underdense amorphous InGaZnO₄ of density 5.24 g/cm³, Ga atom (bonded to 4 O at 1.83 to 1.85 Å), defect-free, quenched sample 6; r²SCAN (remark: such values missed their lab check; a learned potential made the glass); ⁷¹Ga quadrupole coupling constant (C_Q) -14.2 MHz; EFG tensor asymmetry 0.89